* V3W2 (No. 69): HSEsol volume per atom 13.8 Å3/atom